First-principles data

Ga<sub>3</sub>AlBAs<sub>5</sub> [Cm, no. 8], (010)-oriented surface, film thickness 7.7 Å; DFT-r2SCAN; surface energy: 0.7 J/m2
Sc<sub>4</sub>RuCo [I422, no. 97], (100)-oriented surface, film thickness 12.5 Å; N12 (remark: doubtful: it includes the strain energy of another functional's geometry); surface energy: 1.4 J/m2
YAu3Ga2 [C2/m], (001) surface, 12.7 Å film; DFT-PBEsol; surface energy: 1.2 J/m2
Ta<sub>3</sub>Ru<sub>4</sub>Al [R-3m, no. 166], (11-20)-oriented surface, film thickness 6.6 Å; DFT-r2SCAN; surface energy: 2.4 J/m2
Au2Cu [I4/mmm], (001) surface, 5.5 Å film; AM05 (remark: doubtful: it includes the strain energy of another functional's geometry); surface energy: 1.2 J/m2
Ti<sub>3</sub>Nb<sub>2</sub>Ru<sub>5</sub> [P4/mmm, no. 123], (101)-oriented surface, film thickness 9.0 Å; HISS (remark: doubtful: it includes the strain energy of another functional's geometry); surface energy: 3.2 J/m2
InTaO<sub>4</sub> [C2/m, no. 12], (001)-oriented surface, film thickness 19.9 Å; SevenNet-l3i5 (machine-learned potential); surface energy: 1.0 J/m2
Ta<sub>3</sub>WMo [C2/m, no. 12], (010)-oriented surface, film thickness 9.1 Å; EAM (force field); surface energy: 2.1 J/m2
BaPd2GeAs [I4/mmm], (100) surface, 6.6 Å film; DFT-HSE06 (remark: doubtful: it includes the strain energy of another functional's geometry); surface energy: 0.9 J/m2
La<sub>2</sub>NiAl<sub>4</sub>Ge<sub>2</sub> [I4/mmm, no. 139], (101)-oriented surface, film thickness 12.4 Å; DFT-HSE06 (remark: doubtful: it includes the strain energy of another functional's geometry); surface energy: 1.1 J/m2
SrIrZn<sub>2</sub> [R-3m, no. 166], (11-20)-oriented surface, film thickness 6.4 Å; DFT-r2SCAN (remark: doubtful: the cell's symmetry or starting geometry may have kept it from a lower structure); surface energy: 1.2 J/m2
TaW6 [I4/mmm], (001) surface, 11.1 Å film; PET-OMAD-S (machine-learned potential); surface energy: 4.4 J/m2